Simulation summary

PbIn2 in Fm-3m, on the lattice of Mg2Pb
functional: DFT-PBE
remark: doubtful
electronic density of states near the Fermi level (within about 0.2 eV): 0.223 states/eV per atom

BaSrTi2O6 in P4mm
functional: WC
mean atomic volume: 12.3 Å³/atom